Compound; Symmetry; System; Functional; Result
Sc3InN2; P63/mmc; -; r²SCAN; "resistivity at 300 K of a square wire 8 nm wide in r2SCAN, with any correction for spin-orbit coupling 21.5 μΩ cm; Drude lifetime of the electrons at 300 K in r2SCAN, with any correction for spin-orbit coupling 16.3 fs; phonon-limited resistivity at 77 K by Ziman's formula in r2SCAN, with any correction for spin-orbit coupling 2.33 μΩ cm; plasma energy in r2SCAN, with any correction for spin-orbit coupling 4.11 eV; rise of the phonon-limited resistivity with temperature at 300 K in r2SCAN, with any correction for spin-orbit coupling 0.405 % per K; ratio of the highest to the lowest resistivity by direction 15.43"
Ca3ScPd4; P4/mmm; -; r²SCAN; "resistivity at 300 K of a square wire 8 nm wide in r2SCAN, with any correction for spin-orbit coupling 16.5 μΩ cm; Drude lifetime of the electrons at 300 K 20.4 fs; phonon-limited resistivity at 77 K by Ziman's formula in r2SCAN, with any correction for spin-orbit coupling 2.15 μΩ cm; plasma energy in r2SCAN 4.73 eV; rise of the phonon-limited resistivity with temperature at 300 K in r2SCAN, with any correction for spin-orbit coupling 0.348 % per K; ratio of the highest to the lowest resistivity by direction in r2SCAN, with any correction for spin-orbit coupling 1.16"
Ti3Al; P63/mmc; -; r²SCAN; "resistivity at 300 K of a square wire 8 nm wide in r2SCAN, with any correction for spin-orbit coupling 39.3 μΩ cm; Drude lifetime of the electrons at 300 K 19.1 fs; phonon-limited resistivity at 77 K by Ziman's formula in r2SCAN, with any correction for spin-orbit coupling 5.45 μΩ cm; plasma energy in r2SCAN 2.24 eV; rise of the phonon-limited resistivity with temperature at 300 K in r2SCAN, with any correction for spin-orbit coupling 0.386 % per K; ratio of the highest to the lowest resistivity by direction in r2SCAN, with any correction for spin-orbit coupling 3.11"
Zr2N; P42/mnm; -; r²SCAN; "resistivity at 300 K of a square wire 8 nm wide in r2SCAN, with any correction for spin-orbit coupling 22.3 μΩ cm; Drude lifetime of the electrons at 300 K in r2SCAN, with any correction for spin-orbit coupling 11.3 fs; phonon-limited resistivity at 77 K by Ziman's formula in r2SCAN, with any correction for spin-orbit coupling 2.68 μΩ cm; plasma energy in r2SCAN, with any correction for spin-orbit coupling 3.98 eV; rise of the phonon-limited resistivity with temperature at 300 K in r2SCAN, with any correction for spin-orbit coupling 0.420 % per K; ratio of the highest to the lowest resistivity by direction in r2SCAN, with any correction for spin-orbit coupling 2.82"
Sr4Zn3Ge; C2/m; spin-orbit: if heavy; r²SCAN; resistivity at 300 K of a square wire 8 nm wide in r2SCAN, with any correction for spin-orbit coupling 51.3 μΩ cm
Ba2Nb5O9; P4/mmm; spin-orbit: if heavy; r²SCAN; resistivity at 300 K of a square wire 8 nm wide in r2SCAN, with any correction for spin-orbit coupling 39.4 μΩ cm
TiNbTc2; Fm-3m; -; r²SCAN; "resistivity at 300 K of a square wire 8 nm wide in r2SCAN, with any correction for spin-orbit coupling 19.8 μΩ cm; Drude lifetime of the electrons at 300 K in r2SCAN, with any correction for spin-orbit coupling 11.2 fs; phonon-limited resistivity at 77 K by Ziman's formula 1.04 μΩ cm; plasma energy in r2SCAN, with any correction for spin-orbit coupling 6.59 eV; rise of the phonon-limited resistivity with temperature at 300 K in r2SCAN, with any correction for spin-orbit coupling 0.385 % per K; ratio of the highest to the lowest resistivity by direction in r2SCAN, with any correction for spin-orbit coupling 1.00"
BaCuSi; P213; -; r²SCAN; "resistivity at 300 K of a square wire 8 nm wide in r2SCAN, with any correction for spin-orbit coupling 145.4 μΩ cm; Drude lifetime of the electrons at 300 K in r2SCAN, with any correction for spin-orbit coupling 12.5 fs; phonon-limited resistivity at 77 K by Ziman's formula in r2SCAN, with any correction for spin-orbit coupling 15.40 μΩ cm; plasma energy in r2SCAN, with any correction for spin-orbit coupling 2.02 eV; rise of the phonon-limited resistivity with temperature at 300 K in r2SCAN, with any correction for spin-orbit coupling 0.365 % per K; ratio of the highest to the lowest resistivity by direction 1.00"